Computed values

compound, symmetry, case, method, remark, result
infinite-layer LaNiO2, -, "-3% biaxial strain parallel to (100), zero out-of-plane strain", DFT (r2SCAN), doubtful; without LO-TO splitting, maximum zone-center phonon frequency (no LO-TO splitting) 648 cm⁻¹
TaSiC2, "P63mc, #186", -, DFT (r2SCAN), -, heat of formation 0.0 eV per atom